{"formula": "α-NiS", "lab value": "formation enthalpy -92.8 kJ/mol (NiAs type, 298 K)", "xc": "BLYP", "enthalpy of formation [eV per atom]": -0.2}
{"formula": "half-Heusler HfPdSn", "xc": "revPBE", "enthalpy of formation [eV per atom]": -0.7}
{"formula": "α-Zn3P2", "sg": "P42/nmc", "lab value": "formation enthalpy -0.34271 eV/atom (298 K)", "xc": "revTPSS", "enthalpy of formation [eV per atom]": -0.1}
{"formula": "Tl3AsSe3", "sg": "#160", "xc": "PBE0", "enthalpy of formation [eV per atom]": -0.4}
{"formula": "L21 Pd2ZrSn", "xc": "DFT (r2SCAN)", "enthalpy of formation [eV per atom]": -0.8}
{"formula": "andradite (Ca3Fe2Si3O12)", "lab value": "formation enthalpy -5761.6 kJ/mol (andradite, 298 K)", "xc": "PBE+U", "enthalpy of formation [eV per atom]": -2.9}
{"formula": "B20 RuGe", "xc": "r2SCAN+D3", "enthalpy of formation [eV per atom]": -0.3}
{"formula": "α-SeO2", "lab value": "formation enthalpy -230 kJ/mol (298 K)", "xc": "optB88-vdW", "enthalpy of formation [eV per atom]": -0.8}